DFT results

BPSG oxide with atomic ratios B/Si = 3/14 and P/Si = 2/14 (simulation cell Si28B6P4O75), reaction Si-O + NH3 → Si-NH2 + H-O of one molecule with one Si-O bond, at one 1.65 Å bond picked for a low product, with the attacked Si bonded to 4 O, and the leaving O to 1 P and 1 Si at an angle of 137° to the bond; r2SCAN on r2SCAN+rVV10 geometries (remark: not checked against measurements; the glass is a bond-switching model); energy of the molecule beside the bond before it reacts (relative to the free gas and the empty glass) -0.06 eV
tetragonal (P42/nmc) HfO2 with Sc on 12.5% of the cation sites and F on 6.25% of the anion sites, stress-free, one quasi-random Hf28Sc4O60F4 cell; PBEsol (remark: not checked against measurements; the tetragonal cell is distorted, and is tetragonal only on average); shortest edge of the pseudocubic cell 5.047 Å; middle edge of the pseudocubic cell 5.078 Å; longest edge of the pseudocubic cell 5.172 Å
isolated neutral Co–Hf diatomic system, lowest electronic state found, head-on collision, by centre-of-mass energy; scalar-relativistic ωB97M-V (remark: not checked against measurements); distance of closest approach (at 300 eV) 0.838 Å; distance of closest approach (at 1000 eV) 0.636 Å; distance of closest approach (at 3000 eV) 0.4627 Å
a-Si3N4 with 4.3 NH2/nm² and 4.3 NH/nm², reaction [C11H19O2]* + MoO2Cl2 → Cl* + [C11H19O2]MoO2Cl at a full inhibitor layer of 2,2,6,6-tetramethyl-3,5-heptanedione (enol) (bound by Hthd + NH2* → C11H19O2* + NH3; 1.7 per nm²), 1.16 nm² cell, gas at 10 Pa; transition-state theory on optB88-vdW//r2SCAN+rVV10 (remark: not checked against measurements; from a constrained structure, not a true saddle; its edge-sharing tetrahedra may be unusually reactive; one patch of a glass that a learned potential made; the final products' energy is unknown; the slab has a lower form; with estimated vibrations); log10 of the net rate per site in s⁻¹, ignoring competing reactions (250 °C) -28.9; log10 of the net rate per site in s⁻¹, ignoring competing reactions (400 °C) -22.5; log10 of the net rate per site in s⁻¹, ignoring competing reactions (550 °C) -18.4
SiH3(NMe2) adsorbed on amorphous HfO2 with 6.7 OH per nm², coverage 0.84 per nm², intact; r2SCAN+rVV10 (remark: one small patch, and a learned potential made the glass); shortest bond from adsorbate N to surface Hf 2.60 Å; largest change in Si-N bond length on adsorption 0.069 Å; largest change in C-N bond length on adsorption 0.027 Å
surface reaction Me-amd(ads) + H2O2(ads) → HMe-amd(ads) + OOH(ads) on Rh(111), HMe-amd: N,N'-dimethylacetamidine, Me-amd: N,N'-dimethylacetamidinate; r2SCAN+rVV10//rev-vdW-DF2 (remark: not checked against measurements; a bond is so stretched that an adsorbate may be little more than its pieces; the slab's lower magnetic state isn't used); reaction energy (each species adsorbed separately) -0.18 eV
SiBr3I on Si-terminated TiSi(210) (b < c < a setting); detailed balance with unit sticking on optB88-vdW//rev-vdW-DF2 (remark: the same calculation in rev-vdW-DF2 missed its lab check on binding energies; some starts fell apart, so it may be short-lived); log10 of the desorption rate constant in s⁻¹ (200 °C) 6.5; log10 of the desorption rate constant in s⁻¹ (300 °C) 8.3; log10 of the desorption rate constant in s⁻¹ (400 °C) 9.5
Cl at the bcc Mo Σ5 (210)[001] symmetric tilt GB, substituting on the most open Mo site, one solute atom per 0.89 nm²; r2SCAN (remark: this method missed its lab check; the solute relaxes over 1 Å off that site); segregation energy from a substitutional site in bulk Mo (negative if bound) -1.36 eV